{"compound": "Cd3ZnTe3Se", "space_group": "R3m", "method": "PET-OMAD-S (machine-learned potential)", "bulk modulus [GPa]": 44}
{"compound": "WTa3N4", "space_group": "P-6m2", "method": "GGA-PBEsol", "bulk modulus [GPa]": 374}
{"compound": "Ga5P4Sb", "space_group": "I-4m2", "method": "MACE-MPA-0 (machine-learned potential)", "bulk modulus [GPa]": 72}
{"compound": "Cs2SeS2", "space_group": "Cmc21", "method": "PET-OMat-S (machine-learned potential)", "bulk modulus [GPa]": 11}